DFT results

With r2SCAN on HSE06 geometries, we obtain for a lutetium-on-hafnium substitution (Lu_Hf) in monoclinic HfO2 (P2_1/c) (charge 0, spin 1/2, about C1 symmetry, nucleus: O with 2 Hf at 2.00 to 2.09 Å and 1 Lu at 2.14 Å, 2.86 Å from the atom with the most spin) (remark: a lower, rearranged state exists; in a test radical the isotropic part was over 25% off the all-electron value) a ¹⁷O hyperfine coupling (A_xx + A_yy + A_zz)/3 of -7.34 MHz and an axial component of the ¹⁷O hyperfine tensor, (A∥ − A_iso)/2 of -6.73 MHz.